Simulation summary

When CuP2YZn [P3m1, No. 156] is calculated with r2SCAN meta-GGA, the energy of formation is -0.91 eV per atom.